DFT results

Compound  System  Functional  Remark  Principal ⁶⁹Ga hyperfine value (smallest in size) [MHz]  Principal ⁶⁹Ga hyperfine value (middle in size) [MHz]  Principal ⁶⁹Ga hyperfine value (largest in size) [MHz]
beta-gallium(III) oxide  Hf–Mg defect pair (Hf_Ga–Mg_Ga), charge +1, spin 1/2, on the Ga site with 6 O at a mean 2.00 Å and the Ga site with 6 O at a mean 2.00 Å, about C1 symmetry, nucleus: Ga with 4 O at 1.81 to 1.92 Å, 1.92 Å from the atom with the most spin  HSE06  the isotropic part lacks core polarization  -71.2  -76.0  -79.0